optB88-vdW predicts that neutral indium on the silver site (In<sub>Ag</sub>) (10-fold site) in Au<sub>3</sub>Ag<sub>2</sub>In<sub>4</sub> in No. 156 (36-atom cell, from the pure elements) (remark: doubtful: it includes the strain energy of another functional's geometry) has an energy of formation of -0.44 eV.

MS0 gives Mg<sub>5</sub>Zn in No. 187 (remark: doubtful: it includes the strain energy of another functional's geometry) a formation energy per atom of 0.01 eV atom⁻¹.

TM predicts that W substituting for Ta in TaIrSi in Pnma (1 in 8) (remark: doubtful: it includes the strain energy of another functional's geometry) has a substitution energy of 1.38 eV.

DFT-r2SCAN predicts that As substituting for Ni in B20 NiSi in P213 (1 in 16) has an a of 4.544 Å, an average distance from the impurity site to the 7 nearest atoms of 2.558 Å and a relative change in volume per atom of 4.559 %.

DFT-r2SCAN predicts that a (010) slab of NbCuSn in No. 62 (3.9 Å film) has a surface energy σ of 1.47 J m⁻².

DFT-r2SCAN predicts that a (100) slab of BiTeS<sub>2</sub>O in No. 129 (11.8 Å film) has a mean nearest-neighbour distance of 2.371 Å, a film thickness (nucleus to nucleus) of 10.10 Å and a shortest interatomic distance d<sub>min</sub> of 2.108 Å.

DFT-HSE06 predicts that the (111) surface of Cs2PoI6 in Fm-3m (6.8 Å film) has an ionization energy of 6.57 eV.

DFT-r2SCAN predicts that a (100) slab of La<sub>5</sub>NS<sub>4</sub> in No. 166 (13.6 Å film) has a mean nearest-neighbour distance of 2.755 Å, a film thickness (nucleus to nucleus) of 13.34 Å and a shortest interatomic distance d<sub>min</sub> of 2.399 Å.

r²SCAN+SOC predicts that a neutral interstitial hydrogen atom (H<sub>i</sub>) in Ti<sub>4</sub>TaC<sub>4</sub> in No. 87 (36-atom cell) has a DOS within ~0.4 eV of E<sub>F</sub> of 0.353 states/eV per atom.

HSE03 predicts that a (11-20) slab of LaAuSn in No. 186 (7.1 Å film) (remark: doubtful: it includes the strain energy of another functional's geometry) has a surface energy σ of 1.10 J m⁻².

r²SCAN+SOC gives a neutral In vacancy (next to 2 As and 2 P) in In5P2As2Sb in Cm (30-atom cell, from the pure elements) (remark: doubtful: it includes the strain energy of another functional's geometry) an energy of formation of 4.03 eV.

DFT-HSE06 gives a phosphorus-on-tin substitution (P<sub>Sn</sub>) (next to 2 Ge and 2 Sn) in ordered Sn<sub>0.25</sub>Ge<sub>0.75</sub> in No. 2 (1 in 8) (remark: doubtful: it includes the strain energy of another functional's geometry) a substitution energy of 0.24 eV.

DFT (LDA) predicts that Pt substituting for Na in NaAg2BiBr6 in R3 (1 in 4) (remark: doubtful) has a net spin magnetic moment per cell of 0.247 Bohr magnetons and a largest on-site spin moment of 0.148 Bohr magnetons.

DFT-HSE06 gives Ga6AlAs7 in Imm2 a calculated widest DOS gap near the Fermi level E<sub>F</sub> of 1.542 eV and a calculated electronic gap between occupied and empty levels of 1.542 eV.

DFT-HSE06 predicts that Si_Bi in BiI6InNa2 in R3 (1 in 4) (remark: doubtful) has a substitution energy of 1.87 eV.

DFT-HSE06 gives Zn<sub>2</sub>PBr in No. 122 a formation energy per atom of -0.58 eV atom⁻¹.